SnGeSi [No. 44], (100) slab, H-terminated 4.1 Å slab by DFT-PBEsol -> slab thickness between the outermost non-H nuclei 2.364 Å, shortest distance between non-H atoms 2.335 Å
LiPd2Sb [Fm-3m], (110) surface, 4.5 Å film by WC -> surface energy σ 0.9 J/m²
calcium carbide [No. 139], neutral C vacancy defect (VC), 48 atoms per supercell by DFT-r2SCAN -> mean outward displacement of first-shell atoms from the defect site -0.364 Å, maximum host-atom displacement 0.364 Å
MgZnSe2 [No. 156] by DFT (LDA) -> calculated band gap Eg 1.4 eV
Ti3Co3Ge2Si [No. 189] by DFT-PBEsol -> density of electronic states g(E) within roughly 0.4 eV on either side of the Fermi level 0.775 states/eV per atom, spin polarisation of the electronic states near the Fermi level 0.96 %, largest local magnetic moment (spin contribution) 0.049 μ_B
LuSbO3 [No. 148] by DFT-PBE -> cell volume per atom 15 Å3/atom
Ba3Pb7Ge2 [No. 12] by DFT-r2SCAN -> E_form -0.4 eV per atom
tetradymite-type Sb2SeTe2, atomically thin sheet, 3-layer slab by PBEsol+D3 -> ionisation energy 4.6 eV